{"formula": "CaYZn2Al2", "sg": "P-3m1, No. 164", "xc": "r²SCAN", "average interband contribution to Im(ε) in the 800–2500 nm range": 28}
{"formula": "YSc6S8", "sg": "Fm-3m, No. 225", "xc": "r²SCAN", "average interband contribution to Im(ε) in the 800–2500 nm range": 4.6}
{"formula": "Pd2CuAg2", "sg": "C2/c, No. 15", "xc": "r²SCAN", "average interband contribution to Im(ε) in the 800–2500 nm range": 23}
{"formula": "CoSnAs", "sg": "P21/c", "xc": "r²SCAN", "average interband contribution to Im(ε) in the 800–2500 nm range": 33}
{"formula": "TiPd14In", "sg": "P4/mmm, No. 123", "xc": "r²SCAN", "average interband contribution to Im(ε) in the 800–2500 nm range": 55}
{"formula": "Y2Cu4P5", "sg": "I4/mmm, No. 139", "xc": "r²SCAN", "average interband contribution to Im(ε) in the 800–2500 nm range": 25}
{"formula": "Ti5NbRu4", "sg": "P4/mmm, No. 123", "xc": "r²SCAN", "average interband contribution to Im(ε) in the 800–2500 nm range": 33}
{"formula": "Y6P5Se", "sg": "C2/m, No. 12", "xc": "r²SCAN", "average interband contribution to Im(ε) in the 800–2500 nm range": 0.11}
{"formula": "Au4AlGe", "sg": "C2/c, No. 15", "xc": "r²SCAN", "average interband contribution to Im(ε) in the 800–2500 nm range": 63}
{"formula": "Sc3Zr", "sg": "P-6m2, No. 187", "xc": "r²SCAN", "average interband contribution to Im(ε) in the 800–2500 nm range": 29}
{"formula": "HfPdPt", "sg": "I4mm, No. 107", "xc": "r²SCAN", "average interband contribution to Im(ε) in the 800–2500 nm range": 25}
{"formula": "Y2Rh2Zn", "sg": "Immm, No. 71", "xc": "r²SCAN", "average interband contribution to Im(ε) in the 800–2500 nm range": 29}
{"formula": "PtCu5", "sg": "Cm, No. 8", "xc": "r²SCAN", "average interband contribution to Im(ε) in the 800–2500 nm range": 28}
{"formula": "Pd3Sn2Se2", "sg": "R-3m", "xc": "r²SCAN", "average interband contribution to Im(ε) in the 800–2500 nm range": 28}
{"formula": "NbNiGa", "sg": "P-6m2, No. 187", "xc": "r²SCAN", "average interband contribution to Im(ε) in the 800–2500 nm range": 40}
{"formula": "HfNi5Si", "sg": "P4/mmm, No. 123", "xc": "r²SCAN", "average interband contribution to Im(ε) in the 800–2500 nm range": 28}
{"formula": "HfPtCuGa", "sg": "F-43m, No. 216", "xc": "r²SCAN", "average interband contribution to Im(ε) in the 800–2500 nm range": 16}
{"formula": "La3Ni2Pt2Ge4", "sg": "Immm, No. 71", "xc": "r²SCAN", "average interband contribution to Im(ε) in the 800–2500 nm range": 30}
{"formula": "Fe2NiB2", "sg": "P4/mbm", "xc": "r²SCAN", "average interband contribution to Im(ε) in the 800–2500 nm range": 35}
{"formula": "L10 PdZn", "sg": "P4/mmm", "xc": "r²SCAN", "average interband contribution to Im(ε) in the 800–2500 nm range": 14}
{"formula": "Y2TaRu3", "sg": "Cmmm, No. 65", "xc": "r²SCAN", "average interband contribution to Im(ε) in the 800–2500 nm range": 25}
{"formula": "Pd2Au6Bi", "sg": "C2/m, No. 12", "xc": "r²SCAN", "average interband contribution to Im(ε) in the 800–2500 nm range": 54}
{"formula": "HfTi2", "sg": "P-62m, No. 189", "xc": "r²SCAN", "average interband contribution to Im(ε) in the 800–2500 nm range": 40}
{"formula": "Co2Ta9S6", "sg": "P-62m, No. 189", "xc": "r²SCAN", "average interband contribution to Im(ε) in the 800–2500 nm range": 22}
{"formula": "Sc4OsCd3", "sg": "P4/mmm, No. 123", "xc": "r²SCAN", "average interband contribution to Im(ε) in the 800–2500 nm range": 15}
{"formula": "Zr4N3", "sg": "C2/m", "xc": "r²SCAN", "average interband contribution to Im(ε) in the 800–2500 nm range": 34}
{"formula": "LaRhAsO", "sg": "P4/nmm", "xc": "r²SCAN", "average interband contribution to Im(ε) in the 800–2500 nm range": 5.9}
{"formula": "MgCu4Zn8", "sg": "I4/m, No. 87", "xc": "r²SCAN", "average interband contribution to Im(ε) in the 800–2500 nm range": 19}
{"formula": "TiNb2B4", "sg": "Immm, No. 71", "xc": "r²SCAN", "average interband contribution to Im(ε) in the 800–2500 nm range": 37}
{"formula": "La3AuIn3Ge2", "sg": "P-62m, No. 189", "xc": "r²SCAN", "average interband contribution to Im(ε) in the 800–2500 nm range": 37}
{"formula": "CaPtGeSi2", "sg": "I4mm, No. 107", "xc": "r²SCAN", "average interband contribution to Im(ε) in the 800–2500 nm range": 41}
{"formula": "ZrPd5", "sg": "C2/m, No. 12", "xc": "r²SCAN", "average interband contribution to Im(ε) in the 800–2500 nm range": 34}